Simulation summary

With r2SCAN+D3(BJ), we obtain for NaOsOCl<sub>4</sub> (C2/m) a ΔE<sub>f</sub> of -1.15 eV atom⁻¹.
With r2SCAN0, we obtain for KRbSn<sub>2</sub>S<sub>3</sub> (R-3m) a theoretical bandgap energy of 1.92 eV.
With GGA-PBEsol, we obtain for the point defect Si<sub>C</sub> in U<sub>2</sub>RhC<sub>2</sub> (I4/mmm) (1/10 substitution) a ΔE<sub>sub</sub> of 1.96 eV.
Calculations on Ta4Ga2N (Pbam) with r2SCAN+SOC yield an electronic density of states near the Fermi level (within about 0.4 eV) of 0.351 states/eV per atom.